short-circuited TaN(111)/Hf0.5Zr0.5O2(001)/TaN(111) capacitor with a polar Pca2_1 film and Ta-terminated electrodes, 8 cation planes thick, ordered alloy, rock-salt TaN strained to fit the film, abrupt single-domain model, polarization counted from cubic fluorite, with 1/2 O added for each outermost cation at its top interface, polarized away from the top interface
functional: LDA on r2SCAN+rVV10 geometries
remark: not checked against measurements; an electrode reconstructed; an electrode reconstructed in the reference capacitor; includes any change in the interface's reconstruction
energy change from the stoichiometric interface (relative to O2 at 0 K, uncorrected): -5.57 eV per O added